First-principles data

Calculations on the reaction Mo(PhEt)2 → Mo(PhEt)* + PhEt* (Mo(PhEt)2 = bis(ethylbenzene)molybdenum) at a full inhibitor layer of 3-hexyne (bound by hexyne → C6H9* + ½ H2; 2.8 per nm²), less one molecule per cell, on bare TiN(100) (1.78 nm² cell, gas at 10 Pa) with transition-state theory on r2SCAN+rVV10 (remark: not checked against measurements; a by-product's leaving isn't counted; a structure isn't fully relaxed; from a constrained structure, not a true saddle; other bonds change too; the inhibitors move aside, over an unknown barrier; with estimated vibrations) yield a log10 of the net rate per site in s⁻¹ at 150 °C, for this reaction in the absence of competing ones of -10.1, a log10 of the net rate per site in s⁻¹ at 250 °C, for this reaction in the absence of competing ones of -8.6 and a log10 of the net rate per site in s⁻¹ at 350 °C, for this reaction in the absence of competing ones of -7.7.

Calculations on the reaction O-H* + Hf(NEtMe)4 → O-Hf(NEtMe)3* + HNEtMe (Hf(NEtMe)4 = tetrakis(ethylmethylamido)hafnium) at a full inhibitor layer of butylphosphonic acid (bound by BuPO3H2 + OH* → PC4H10O3* + H2O; 3.4 per nm²), less one molecule per cell, on a-SiO2 (4.1 OH/nm²) (in-plane cell area 1.45 nm², pressure of the gas 10 Pa) with transition-state theory on HSE06-D3(BJ)//r2SCAN+rVV10 (remark: not checked against measurements; an unconfirmed saddle; one patch of a glass that a learned potential made; the separated products may be too high; the slab has a lower form; with estimated vibrations) yield a log10 of the net rate per site in s⁻¹ at 150 °C, for this reaction in the absence of competing ones of -0.5, a log10 of the net rate per site in s⁻¹ at 250 °C, for this reaction in the absence of competing ones of -1.9 and a log10 of the net rate per site in s⁻¹ at 350 °C, for this reaction in the absence of competing ones of -2.9.